Compound & Space group & System & Method & Remark & Result \\
\hline
titanium & P6$_3$/mmc, hexagonal & interstitial S ($\mathrm{S_{i}}$) diffusion, fastest diffusion direction, in the (001) plane, p(H$_2$S) = p(H$_2$) = 1 bar, assuming a dilute solution and no compound formation & PBEsol + harmonic transition-state theory on rescaled r2SCAN geometries and vibrations & not checked against measurements; beyond the dilute limit, so only a formal value & log10 of the permeability in atoms/(m s) (100 °C) 31.3; log10 of the permeability in atoms/(m s) (400 °C) 26.3; log10 of the permeability in atoms/(m s) (800 °C) 24.1 \\
aqueous oxidation of the Si-H bond of SiH(CH3)2-H (a cluster model of hydrogen-rich SiC or SiCO) by HO2⁻ & - & concerted oxidation with 3 additional explicit waters, etchant concentration 1 mol L⁻¹ & DLPNO-CCSD(T)/CBS//B3LYP-D4 plus ωB97M-V/SMD solvation & this method missed its lab check & Gibbs energy of the reactant complex relative to the separated reactants (25 °C) 17.5 kJ/mol; Gibbs energy of the transition state relative to the separated reactants (Si-O forms, H-O forms, Si-H breaks, O-O breaks and H transfer, 25 °C) 76.4 kJ/mol; Gibbs energy of the product complex relative to the separated reactants (25 °C) -438.6 kJ/mol \\
indium gallium oxide (amorphous, 2 In per 1 Ga) & - & O atom (bonded to 3 In at 2.05 to 2.09 Å), quenched sample no. 3, free of defects & r2SCAN with semicore states & such values missed their lab check; a learned potential made the glass & quadrupole coupling C_Q of ¹⁷O 5.54 MHz \\
CO adsorbed on bare β-Si3N4(10-10) & - & coverage 0.76 per nm², intact & RPBE-D3//r2SCAN+rVV10 & not checked against measurements; a bond of the surface opens & adsorption energy (negative if bound) -1.28 eV \\
amorphous In-Zn oxide (In:Zn = 1:2) & - & H atom (neighbours Zn at 1.66 Å (which has 3 O), In at 2.37 Å (5 O); nearest O at 2.57 and 2.64 Å) at an O vacancy with one H 2.5 Å away (charge -1; as H on metal; the missing O was bonded to 1 In and 3 Zn; the metals nearest to the vacant site are In at 1.6 Å, Zn at 1.8 Å, Zn at 1.8 Å, Zn at 2.1 Å and In at 3.4 Å) & HSE06 on r2SCAN geometries & such values missed their lab check, which had only other elements; a learned potential made the glass; it may ionize in a larger cell; metals trap two of the electrons, and in HSE06 such forms are almost never as stable as charge +1 & quadrupole coupling C_Q of ²H 0.050 MHz; field-gradient asymmetry η 0.13 \\
the reaction SiH4* → SiH3* + H* on Ni/Si-terminated NiSi(111) precovered with 6.9 Cl per nm² & - & 1.16 nm² cell & harmonic transition-state theory on rev-vdW-DF2 & this method missed its lab check on clean surfaces' barriers; the layer rearranges into a higher form than its reference, and a lower one may exist & log10 of the backward rate constant in s⁻¹ (300 °C, per site at unit coverages) 8.9 \\
alpha-quartz SiO2 & P3221 & N on O's site next to S on O's site, charge 0, spin 1/2, about C1 symmetry, nucleus: O with 2 Si at 1.61 to 1.62 Å, 2.62 Å from the atom with the most spin & PBEsol on HSE06 geometries & - & isotropic ¹⁷O hyperfine coupling a -1.46 MHz; axial ¹⁷O hyperfine coupling b (A∥ = a + 2b) -7.87 MHz; quadrupole coupling eQVzz/h of ¹⁷O -4.73 MHz; net spin on the atom (in its Voronoi cell) 0.045 electrons \\
aqueous [Ta(C2O4)2(OH)2(H2O)]⁻ & - & pentagonal bipyramidal, singlet, ligand bound by 4 carboxyl O; ligand, in any protonation state: oxalate & B3LYP-D4/C-PCM with no outer waters & - & highest harmonic wavenumber 3808 cm-1 \\
cluster of 3 Mo atoms on the bare monoclinic ZrO$_2$(-111) surface & - & best structure from the search, no reaction with the substrate & PBEsol & the same calculation in r2SCAN+rVV10 missed its lab check; a much lower form may have been missed; rests on an intact structure that is metastable against reacting with the surface; the flat form isn't level & binding energy per atom against isolated adatoms (positive if bound) 2.09 eV; energy to detach one atom as an isolated adatom 2.96 eV \\
an intermediate of the gas-phase silylation Ir(EtCp)(CO)2 + SiH4 → Ir(SiH3)(CO)2 + EtCpH & - & singlet, whose only reacting bonds are the old Ir-C and the new Ir-Si; EtCpH: 1-ethylcyclopentadiene & ωB97X-D3(BJ) & - & entropy at 298 K and 1 bar relative to the separated reactants -143.0 J/(mol K); Ir-H distance (additional bond between the two reactants) 1.62 Å; Ir-H Mayer bond order (additional bond between the two reactants) 0.79; total Hirshfeld charge on the first reactant's atoms 0.11 e \\
amorphous InGaZnO4 with 6.9 OH per nm² & - & C atom (in C3H7AlO; bonded to 3 H and C; one of 2 alike) of the adsorbed product of the step O-H* + O-AlMe(OiPr)* → (O)2Al(OiPr)* + CH4 (earlier: AlMe2(OiPr) monomer binds at O-H and loses Me as CH4), coverage 0.86 per nm² & r2SCAN+rVV10 & one small patch, and a learned potential made the glass; the surface is metastable, as it has a lower form; the product may have lower forms & bond length C-H 1.09 Å; bond length C-C 1.51 Å; height above the adsorbate-free surface's top heavy atom 2.2 Å \\
amorphous In-Ga oxide (In:Ga = 1:2) & - & O atom (neighbours Ga at 1.82 Å (which has 4 O), Ga at 1.96 Å (3 O), In at 2.10 Å (5 O); 2.35 Å from the defect) at an O vacancy (charge 0; the missing O was bonded to 1 In and 2 Ga; nearest metals Ga at 1.5 Å, In at 1.9 Å, Ga at 2.4 Å, In at 3.2 Å and Ga at 3.6 Å) & r2SCAN with a full core hole & such values missed their lab check; a learned potential made the glass & shift of the onset of the O K-edge absorption (relative to the same atom without the defect) -0.68 eV; shift of the centroid of the O K-edge absorption (relative to the same atom without the defect) -0.05 eV \\
monoclinic (P21/c) ZrO2 with La on 6.25% of the cation sites and Cl on 3.12% of the anion sites & - & stress-free, one quasi-random Zr30La2O62Cl2 cell & r2SCAN+rVV10 & - & mean Born effective charge of La 4.35 e; mean Born effective charge of Zr 5.29 e; mean Born effective charge of O -2.66 e; mean Born effective charge of Cl -1.24 e \\
dissociation of adsorbed SiFI$_2$ into adsorbed SiFI and I on Si/Ti-terminated C54 TiSi$_2$(131) (a < b < c setting) & - & - & harmonic transition-state theory on RPBE//rev-vdW-DF2 & - & log10 of the forward rate constant in s⁻¹ (200 °C) 11.9; log10 of the forward rate constant in s⁻¹ (300 °C) 12.0; log10 of the forward rate constant in s⁻¹ (400 °C) 12.1; log10 of the backward rate constant in s⁻¹ (300 °C, per site at unit coverages) 5.6 \\
α-AlF3(11-20) & - & reaction Al* + 3 F* + 3 HBr(g) → Al vacancy + AlBr3(g) + 3 HF(g) at a top Al atom (originally bonded to 5 F), 1.39 nm² cell & r2SCAN+rVV10 & this method missed its lab check on which materials etch & overall reaction energy per atom removed 4.95 eV \\
elementary step *N$_2$O → *N$_2$ + *O on Rh(111) in the presence of 1.9 adsorbed MeCp per nm² & - & 1.57 nm² of surface per periodic cell & r2SCAN+rVV10//rev-vdW-DF2 & the same calculation in rev-vdW-DF2 missed its lab check on clean surfaces' barriers; the slab's lower magnetic state isn't used & activation barrier from the adsorbed reactant 0.17 eV; reverse activation barrier from the separately adsorbed products 2.59 eV; energy of the transition state relative to the gas-phase reactant -0.85 eV \\